Simulation summary

- tetragonal CaAg2As2 (#139): DFT-PBEsol density of states within about 0.2 eV of the Fermi level 0.362 states/eV per atom, Drude plasma energy (mean over directions) 4.338 eV, Drude plasma energy (in the basal plane) 3.818 eV, Drude plasma energy (along c) 5.224 eV, resistivity times mean free path, ρλ (mean over directions) 17.10 10⁻¹⁶ Ω m², resistivity times mean free path, ρλ (in the basal plane) 21.77 10⁻¹⁶ Ω m²
- Rh3As2 (P-3m1): DFT (LDA) calculated band gap 0.00 eV